{"formula": "Cd₄Sb₂Se", "sg": "I4/mmm, No. 139", "xc": "PET-OMAD-S (machine-learned potential)", "remark": "without LO-TO splitting", "maximum zone-center phonon frequency (no LO-TO splitting) [1/cm]": 204}
{"formula": "Cu₁₁Ir", "sg": "P6̄2m, No. 189", "xc": "SevenNet-l3i5 (machine-learned potential)", "remark": "without LO-TO splitting", "maximum zone-center phonon frequency (no LO-TO splitting) [1/cm]": 252}
{"formula": "Hf₂TaPb₃O₉", "sg": "P3̄m1, No. 164", "xc": "MACE-MPA-0 (machine-learned potential)", "remark": "without LO-TO splitting", "maximum zone-center phonon frequency (no LO-TO splitting) [1/cm]": 695}
{"formula": "Zr₆SiAs₂", "sg": "P6̄2m, No. 189", "xc": "GGA-PBEsol", "remark": "without LO-TO splitting", "maximum zone-center phonon frequency (no LO-TO splitting) [1/cm]": 433}
{"formula": "CsNa2Bi", "sg": "R3m", "xc": "SevenNet-0 (machine-learned potential)", "remark": "without LO-TO splitting", "maximum zone-center phonon frequency (no LO-TO splitting) [1/cm]": 151}
{"formula": "InAsO₄ (indium arsenate)", "sg": "P2₁/c, No. 14", "xc": "SevenNet-l3i5 (machine-learned potential)", "remark": "without LO-TO splitting", "maximum zone-center phonon frequency (no LO-TO splitting) [1/cm]": 711}
{"formula": "C12H14N4O6Cd", "sg": "P-1", "xc": "rVV10", "remark": "without LO-TO splitting", "maximum zone-center phonon frequency (no LO-TO splitting) [1/cm]": 3300}
{"formula": "TiCu₂F₆", "sg": "P3̄1m, No. 162", "xc": "PET-MAD-S 1.6+D3(BJ) (machine-learned potential)", "remark": "without LO-TO splitting", "maximum zone-center phonon frequency (no LO-TO splitting) [1/cm]": 520}